Task: estimate the optB88-vdW result for LiZrRhPb (F4̄3m).
Answer: νH 0.311, isotropic aggregate VP 4.319 km s⁻¹, transverse sound velocity vt of the polycrystalline aggregate 2.262 km s⁻¹ and θD from the mean sound velocity 287.0 K

Q: What does RPA@r2SCAN give for TaAu₂ (P6/mmm) (remark: doubtful: it includes the strain energy of another functional's geometry)?
A: The ΔEf is -0.04 eV/atom.

Q: What does HSE give for Ba₃CaHf₂S₈ (P3̄m1)?
A: The V/N is 29.7 Å3/atom.

Q: What does GGA-PBEsol give for Al2PSb (P3m1)?
A: The ΔEf is -0.26 eV/atom.

Task: estimate the rev-vdW-DF2 result for MgIn₂SnO₆ (P3̄m1).
Answer: V/N 13.1 Å3/atom

Q: What does LDA give for NbMoTi₂O₈ (C222) ((001)-plane biaxial strain: -4.5%)?
A: The spin polarization near the Fermi level is 23.60 % and the maximum local spin moment is 0.956 Bohr magnetons.

Task: estimate the GGA-PBEsol result for Fe₃As (Pm3̄m).
Answer: magnetic moment 1.56 μB/atom

Task: estimate the GGA-PBEsol result for MnFe₂PtPd₂ (C2/m) (same cell size and shape as MnFe₂PtNi₂).
Answer: average nearest-neighbor distance ⟨dNN⟩ 2.523 Å and average distance from the Pd site to its 12 nearest neighbors 2.569 Å